Calculated properties

Compound  Space group  System  Functional  Remark  Result
OH-terminated amorphous InGaZnO4 (6.9 OH nm⁻²)  -  band of the symmetric W-O stretch of O bonded to Ga and W (mixed with the Ga-O stretch of O bonded to Ga and W; one mode per cell) at the reacting site after the step O-H* + O-WF5* → (O)2WF4* + HF (earlier: WF6 binds at O-H and loses F as HF), cell area 1.2 nm²  DFT (PBEsol)  not checked against measurements; one small patch, and a learned potential made the glass; the product may have lower forms; rough, from few k-points  IR band intensity per simulation cell (sum over both field directions parallel to the surface) 630 km/mol
a-In-Zn-O (cation ratio In:Zn = 1:2)  -  O atom (bonded to 2 In and 2 Zn at 1.95 to 2.28 Å), melt-quench model no. 7, without defects  r2SCAN with semicore states  such values missed their lab check; a learned potential made the glass; the sign means little, as η is near 1  ¹⁷O NMR quadrupolar coupling parameter C_Q -2.98 MHz
glassy LaAlO3  -  reaction La-O + H2 → La-H + H-O of one molecule with one La-O bond, single 2.79 Å bond chosen for low ETS, 6 O around the attacked La and 4 La around the leaving O, whose other bonds make 87°, 127° and 130° with this one  r2SCAN+rVV10  this method missed its lab check on reaction energies; a learned potential made the glass; other bonds change too; the search is unsure in glasses with a metal; the attacked bond doesn't fully break  reaction free energy (25 °C, 1 bar of each gas) 0.52 eV; reaction free energy (400 °C, 1 bar of each gas) 1.03 eV; reaction free energy (900 °C, 1 bar of each gas) 1.73 eV
hexagonal La2O3  -  point defect Co_La, total magnetic moment 2 μB for q = -2 and 1 μB for q = -3  DD-r2SCAN  it has rearranged away from the named sites; a lower electronic state was found; the host also self-traps holes; such values missed their lab check  emission linewidth at 0 K for hole capture by the -3 charge state 0.49 eV
HfO2  Pca21  C on O's site next to a vacancy of O, charge +1, spin 1/2, on the O site with 4 Hf at a mean 2.18 Å and the O site with 4 Hf at a mean 2.18 Å, about C1 symmetry, nucleus: Hf with 7 O at 2.02 to 2.25 Å, 4.45 Å from the atom with the most spin  PBEsol on HSE06 geometries  this charge is never the stable one; the electron may be partly the host's own  Voronoi spin population of the atom 0.009 electrons
beta-N4Si3  -  Si_N-Mg_Si, 3-fold Si-coordinated N site, mean distance 1.74 Å, total magnetic moment 1 μB for q = -2 and 0 μB for q = -3  HSE06 hybrid DFT  the pair isn't bound at some charges; such values missed their lab check  reorganization energy in charge state -2, from the optimized geometry of charge state -3 1.15 eV; SHR in charge state -2, from the geometry of charge state -3 27; energy of the effective phonon mode at charge -2, 1D configuration coordinate for the -2/-3 transition 37 meV; reorganization energy in charge state -3, from the optimized geometry of charge state -2 1.11 eV; SHR in charge state -3, from the geometry of charge state -2 23; energy of the effective phonon mode at charge -3, 1D configuration coordinate for the -2/-3 transition 42 meV
Ge(110), with one H on each top Ge atom  -  etch step (*Ge)(*GeH)2Ge(OH) + H2O(g) + NH3(g) → (*Ge)(*GeH)Ge(OH)2 + *GeH2 + NH3(g) (H2O breaking the Ge-Ge chain bond, with NH3 as the proton's relay), 1.36 nm² cell  HSE06-D3(BJ)//r2SCAN+rVV10  r2SCAN+rVV10 missed its lab check on barriers  activation energy from the adsorbed state 2.13 eV; transition state energy ETS referenced to the free reactants 1.30 eV; reverse barrier from the adsorbed products 0.48 eV
monoclinic O2Zr  P21/c  Si_Zr-F_O, charge 0, spin 1/2, on the O site with 4 Zr at a mean 2.21 Å, about C1 symmetry, nucleus: O with 1 Si at 1.67 Å and 2 Zr at 2.13 to 2.20 Å, 1.67 Å from the atom with the most spin  r2SCAN on HSE06 geometries  this charge is never the stable one; in a test radical the isotropic part was over 25% off the all-electron value  isotropic ¹⁷O hyperfine constant A_iso -56.7 MHz; electron–nuclear dipolar coupling constant T for ¹⁷O (A∥ = A_iso + 2T) -9.94 MHz
the second transition state in the aqueous cleavage of the Ge-Si bond of Ge(SiH3)(OH)2-SiH3 (a cluster model of SiGe) by HF  -  6 further explicit waters, etchant at 1 mol/L, associative path; at this point: Ge-Si breaks  B3LYP-D4/C-PCM  -  Ge-Si bond distance (bond to the leaving group) 3.686 Å; imaginary frequency magnitude 40 cm⁻¹
cubic AsB  -  point defect Mg_B, defect charge of -1  PBEsol (partly with r2SCAN force constants) + T-matrix  not checked against measurements  lowest resonance frequency in phonon scattering from the phase shifts, including broad resonances 2.9 THz
Si0.5Ge0.5 (100) (2×1) dimer-reconstructed surface, one H per dimer atom, partly F-substituted (4.9 F/nm² in place of H)  -  recoil ejection of Ge from the surface, kick along the outward normal to the Ge atom, which has 2 Ge-Si and 1 Ge-Ge bonds to the surface and lies 2.62 Å below the highest atom, 1.22 nm² cell at 0 K  HSE06 on r2SCAN geometries  not checked against measurements  vertical dissociation energy for removing a neutral germanium atom at fixed geometry 5.71 eV
silicon and tin co-doped HfO2, antipolar orthorhombic phase (Pbca), at 6.25% and 6.25% of cation sites, respectively  -  relaxed lattice parameters and positions (zero stress), one Hf28Si2Sn2O64 SQS, no configurational averaging  r2SCAN+rVV10  -  mean Si charge state from Bader partitioning, positive for electron loss 3.27 e; mean Hf charge state from Bader partitioning, positive for electron loss 2.73 e; mean Sn charge state from Bader partitioning, positive for electron loss 2.60 e; mean O charge state from Bader partitioning, positive for electron loss -1.38 e
non-crystalline In–Ga–Zn oxide with [In]:[Ga]:[Zn] = 1:1:2  -  O atom (of a hydroxyl; neighbours In at 2.18 Å (which has 6 O), In at 2.19 Å (6 O); H at 0.970 Å; 0.97 Å from the defect) at interstitial H (charge +1; as a hydroxyl; nearest metals In at 2.7 Å, In at 2.8 Å, Zn at 2.9 Å, Zn at 2.9 Å and Ga at 3.1 Å), 1 eV broadening, energies calibrated against the measured ZnO peak  LAK with a full core hole on r2SCAN geometries  not checked against measurements; a learned potential made the glass  O K-edge absorption cross section at the 1st of 3 peaks 1.29 Mb; maximum cross-section σ_max of O K-edge absorption peak 2 of 3 0.90 Mb; σ_peak (O K-edge XAS, peak 3 of 3) 0.47 Mb
the transition state for diffusion of N into the Ni/Si-terminated NiSi(010) surface  -  axes b < a < c, 1.7 N atoms/nm², between its most stable site up to 2.15 Å deep and that 2.15 to 4.3 Å deep  rev-vdW-DF2  the saddle leads to a state with a displaced host atom  lower of the two N vibrational frequencies perpendicular to the path (host atoms fixed) 512 cm⁻¹; larger of the two nitrogen normal-mode frequencies transverse to the reaction path with the host immobilized 758 cm⁻¹
aqueous conversion of [LaBr(H2O)7]²⁺ (square antiprismatic, singlet) to [LaBr(H2O)6]²⁺ (capped octahedral, singlet)  -  H₂O(l) used to balance the equation  PBE0-D3(BJ)/SMD//B3LYP-D4 with no outer waters  not checked against measurements  ΔG⦵ at 25 °C 2.0 kJ/mol
Ge4SSe3  P-1  point defect Ga_Ge, ordered alloy, 2i site coordinated by 1 S and 2 Se, average bond length 2.53 Å, elemental reservoirs  HSE06 hybrid DFT  not checked against measurements  formation energy with the Fermi level at midgap -0.21 eV; ground-state defect charge for EF − EV = Eg/2 -1 e; ΔEf(q = +1) with the Fermi energy at the VBM -0.43 eV; ΔEf(q = 0) with the Fermi energy at the VBM 0.02 eV; ΔEf(q = -1) with the Fermi energy at the VBM 0.53 eV
F-43m AlP with [C_P] = 1.5×10²¹ cm⁻³ (6.25% of P sites)  -  periodic neutral impurities, r2SCAN lattice of the undoped host, spin-orbit coupling neglected  LAK on r2SCAN geometries  not checked against measurements  energy shift on doping of the lowest component of the split conduction band minimum 0.072 eV; spectral weight of the lowest sublevel of the split CBM 66 %; doping-induced shift of the second-lowest level of the split conduction band edge 0.227 eV; spectral weight of the second-lowest level of the split conduction band edge 32 %
reaction Al(N(CH3)2)3* → Al(N(CH3)2)2* + N(CH3)2* on Al-terminated RuAl(100) precovered with 1.9 dmbd per nm²  -  1.61 nm² cell, dmbd: 2,3-dimethylbutadiene  harmonic transition-state theory on rev-vdW-DF2  this method missed its lab check on clean surfaces' barriers; the layer rearranges into a higher form than its reference, and a lower one may exist; may be too fast, as any rise to the separated fragments isn't counted  log10(kf/s⁻¹) at 200 °C -7.4; log10(kf/s⁻¹) at 300 °C -4.6; log10(kf/s⁻¹) at 400 °C -2.6; log10 of the reactive sticking coefficient at 300 °C, neglecting site blocking by the layer -15.7
Mg-substituted wurtzite ZnS (4.17% cation-site substitution)  -  unstressed, one Zn46Mg2S48 SQS, uniform polarity inversion across the flat-layer hexagonal state  r2SCAN+rVV10  -  half of the polarisation reversal 2P_s along the c-axis 63.8 μC/cm2; average anion displacement relative to the cations 1.570 Å; path-averaged effective charge of an anion -1.98 e
bare GaAs(110)  -  etch step (*As)2(*AsH)GaF → the surface without it + GaF(g) (GaF leaving; once the site has reacted with 1 HF), 1.35 nm² cell  r2SCAN+rVV10  -  Δμ per cell along the outward normal (final minus initial surface, any gaseous product removed) 0.20 e Å
wurtzite OZn  -  Na_Zn-Cu_Zn, charge -1, spin 1/2, about Cs symmetry, nucleus: O with 3 Zn at 1.96 to 1.98 Å and 1 Cu at 1.99 Å, 1.99 Å from the atom with the most spin  HSE06 hybrid DFT  -  isotropic ¹⁷O hyperfine constant A_iso -4.46 MHz; electron–nuclear dipolar coupling constant T for ¹⁷O (A∥ = A_iso + 2T) -4.68 MHz; nuclear quadrupole coupling constant of ¹⁷O -0.64 MHz; electric field gradient asymmetry parameter 0.89; Voronoi spin population of the atom 0.023 electrons; Ns↑ − Ns↓ in the atom's PAW sphere 0.001 electrons
wurtzite AlN  -  point defect Fe_Al, charge 0, spin 5/2, about C3v symmetry, nucleus: N with 3 Al at 1.88 to 1.89 Å and 1 Fe at 1.95 Å, 1.95 Å from the atom with the most spin, mean of 3 alike  PBEsol on HSE06 geometries  -  ¹⁴N isotropic hyperfine coupling constant 2.96 MHz; nitrogen-14 anisotropic hyperfine parameter (A∥ − a)/2 0.85 MHz; ¹⁴N NQCC 0.34 MHz; Voronoi spin population of the atom 0.213 electrons
cubic SiC (3C, F-43m) with 6.25% of the carbon atoms replaced by zinc (3.0×10²¹ cm⁻³)  -  periodic neutral impurities, r2SCAN lattice of the undoped host, spin-orbit coupling neglected  HSE06 on r2SCAN geometries  not checked against measurements; the valence band edge is ill-defined  calculated mean energy of the in-gap dopant band (majority spin, VBM = 0) 1.17 eV; calculated lower edge of the majority-spin in-gap impurity band relative to the VBM 0.76 eV; calculated energy above Ev of the top of the majority-spin impurity band in the band gap 1.67 eV; occupied fraction of the impurity-derived majority-spin gap states 100 %; Zn character of the majority-spin in-gap impurity band 27 %; weight on the first coordination shell of Zn of the majority-spin impurity band (IB) within the bandgap 29 %
an antiparallel bilayer of HfS2 sliding from AbC AcB to AbC BaC stacking  -  at +2% biaxial strain, sites lettered from the bottom, anions in capitals  optB86b-vdW  not checked against measurements; this method probably binds layers somewhat too strongly  layer-layer binding energy 19.95 meV/Å^2; barrier height along the sliding path 12.30 meV per unit cell; interlayer slip barrier per unit interface area 1.046 meV/Å^2
bare VN(100) surface  -  recoil ejection of V from the surface, momentum imparted along the outward normal to V lying 0.33 Å below the uppermost atom and held to the surface by 5 V-N bonds, 0.67 nm² surface cell at 0 K  r2SCAN+rVV10 on r2SCAN geometries  not checked against measurements; r2SCAN probably overstates the slab's magnetism; the free atom's calculated spin isn't the real one's  vertical dissociation energy for removing a neutral vanadium atom at fixed geometry 8.34 eV
aqueous-phase Si–Sb bond cleavage of Si(OH)3–SbH2 by the OH⁻ anion (cluster model of Si doped with Sb)  -  3 additional explicit water molecules, 1 M etchant, associative mechanism  r2SCAN-D4/SMD//B3LYP-D4  this method missed its lab check  ΔG‡ at 25 °C (maximum rise in G from the reactants or any prior minimum) 53.3 kJ/mol; base-10 logarithm of the per-bond Eyring rate in s⁻¹ at 25 °C and an etchant concentration of 1 mol L⁻¹ 3.5
a-In-Ga-O (cation ratio In:Ga = 3:1)  -  O atom (bonded to 4 In; 2.27 Å from the defect) at an O vacancy (charge +2; the missing O was bonded to 3 In and 1 Ga; nearest metals In at 1.9 Å, In at 2.2 Å, Ga at 2.4 Å, In at 2.6 Å and In at 3.3 Å)  r2SCAN meta-GGA  such values missed their lab check; a learned potential made the glass  ¹⁷O NMR quadrupolar coupling parameter C_Q 4.47 MHz; quadrupolar asymmetry parameter ηQ 0.55
P on Nb's site in amorphous Ni60Nb40  -  mean over sites  RPBE on r2SCAN geometries  the same calculation in r2SCAN missed its lab check; a learned potential made the glass; some hops differ from the host atom's; only 1 site gave a value; sites were chosen for an easy hop of the host's atom  activation energy of the vacancy hop relative to that of Nb itself (difference in barriers minus vacancy binding) -0.62 eV
gaseous Mg(OH)(OtBu)  -  name: (tert-butoxo)(hydroxo)magnesium  binary-encounter-Bethe (BEB) theory on Hartree-Fock orbitals with an ωB97M-V threshold  this method missed its lab check  maximum total electron-impact ionization cross section 16.8 Å²
reaction ScCl3* + H* → ScCl2* + HCl* on Sc/Si-terminated ScSi(010) (axes c < a < b)  -  -  r2SCAN+rVV10//rev-vdW-DF2  the same calculation in rev-vdW-DF2 missed its lab check; freeing the products takes more than this barrier; the path's real top is probably higher; only an estimate, as no saddle converged; a reactant or product has no intact minimum  activation barrier from reactants adsorbed at infinite separation 3.18 eV
NiSi2  Fm-3m  Na diffusing by the vacancy mechanism, substitutional on the Si site, paired with V_Si  optB86b-vdW on r2SCAN geometries  not checked against measurements; activation energies built on it missed their lab check  activation energy for migration in three dimensions 1.32 eV; peak energy of the highest impurity–vacancy exchange step, measured from the most strongly bound impurity–vacancy pair 1.32 eV
*CH3CH(CH3)OH → *CH3CH(CH3)O + *H on CO*-precovered Ru(0001), 9.8 CO* nm⁻²  -  surface cell area 1.02 nm²  harmonic transition-state theory on r2SCAN+rVV10//rev-vdW-DF2  the same calculation in rev-vdW-DF2 missed its lab check on clean surfaces' barriers; the barrier may be too high, as the path starts above the reactants' lowest state; any barrier to entering the layer is left out; may be too fast, as any rise to the separated fragments isn't counted  log10 of the reactive sticking coefficient at 300 °C, neglecting site blocking by the layer -2.2